## cadmium copper zinc oxide CdCu₂ZnO₄ (space group P4̄2m, #111)
MACE-MPA-0 (machine-learned potential) results
cell volume per atom: 12.1 Å³ per atom

## francium rubidium silver telluride FrRbAg₂Te₂ (space group P3̄m1, #164), +2.25% shear strain between [11-20] and [1-100]
HISS results
remark: without LO-TO splitting
highest-frequency Γ mode without LO–TO splitting: 133 cm^-1

## LaIrIn₅ intermetallic (space group P4/mmm, #123)
HISS+SOC results
calculated band-gap energy: 0.00 eV

## ordered CdS₀.₆Se₀.₄ (space group I4̄m2, #119), +1% uniaxial strain along [001]
PBEsol results
cell volume per atom: 26.1 Å³ per atom